crystal, symmetry, system, functional, remark, result
ZrGe2O6, C2/c, "scandium replacing zirconium (Sc_Zr), 1/4 substitution", DFT-r2SCAN, doubtful: the cell may not be fully relaxed, lattice parameter a 10.28 Å; unit-cell parameter b 9.305 Å; cell length c 5.656 Å; average bond length at the dopant site (6 nearest neighbors) 2.107 Å; relative variation of the volume per atom -0.211 %
MgZr2Mo intermetallic, P4/mmm, "neutral magnesium vacancy (V_Mg), 32-site supercell, all Δμ = 0 relative to the elemental phases", DFT-r2SCAN, -, formation energy 1.66 eV
yttrium indium iodide (YInI6), C2, "two-dimensional crystal, 3L", HISS, -, computed lowest direct bandgap 3.047 eV
lithium gold germanide (Li2AuGe), F-43m, -, PBEsol+D3, -, DOS within ~0.4 eV of EF 0.243 states/eV per atom